Computed values

formula	case	functional	remark	result
Mn2 cluster adsorbed on clean RuAl(110)	lowest flat-lying form	PBEsol	-	min. d(Mn–Mn), intracluster 3.05 Å; nearest-neighbour distance to surface Ru 2.39 Å; net atomic charge summed over the cluster, Bader method 0.64 e; cluster net spin magnetic moment from Hirshfeld analysis 8.2 Bohr magnetons; E_adh (vs. isolated cluster at its as-adsorbed geometry, positive if bound) 7.19 eV
Mn_6 cluster on monolayer MoTe₂	lowest flat-lying form	r2SCAN+rVV10	-	min. d(Mn–Mn), intracluster 2.65 Å; nearest-neighbour distance to surface Te 2.77 Å; net atomic charge summed over the cluster, Bader method 1.78 e; cluster net spin magnetic moment from Hirshfeld analysis 0.1 Bohr magnetons; E_adh (vs. isolated cluster at its as-adsorbed geometry, positive if bound) 4.04 eV
Mn_5 on clean Si(100)-p(2×2) with buckled dimers	lowest heaped or upright form	r2SCAN+rVV10	may include a change of the surface itself; an atom lies within the surface	min. d(Mn–Mn), intracluster 2.58 Å; nearest-neighbour distance to surface Si 2.47 Å; net atomic charge summed over the cluster, Bader method 2.16 e; cluster net spin magnetic moment from Hirshfeld analysis 4.5 Bohr magnetons; E_adh (vs. isolated cluster at its as-adsorbed geometry, positive if bound) 9.79 eV
Mn2 cluster adsorbed on clean GaAs(110)	lowest heaped or upright form	r2SCAN+rVV10	an atom lies within the surface; the heaped form may be barely stable, or a saddle	min. d(Mn–Mn), intracluster 3.19 Å; nearest-neighbour distance to surface As 2.44 Å; net atomic charge summed over the cluster, Bader method 1.60 e; cluster net spin magnetic moment from Hirshfeld analysis 0.6 Bohr magnetons; E_adh (vs. isolated cluster at its as-adsorbed geometry, positive if bound) 4.56 eV